Calculated properties

OH-covered a-SiO$_{2}$ with 4.1 OH sites per nm², reaction O-H* + Si3H8 → O-SiH2(SiH3)* + SiH4 (first ligand exchange), 1.45 nm² cell; transition-state theory on rev-vdW-DF2//r2SCAN+rVV10 (remark: r2SCAN+rVV10 missed its lab check on barriers; one patch of a glass that a learned potential made); log_10 k(300 °C) for barrier crossing by the adsorbed reactant (k in s⁻¹): -3.1; log_10 k(400 °C) for barrier crossing by the adsorbed reactant (k in s⁻¹): -0.9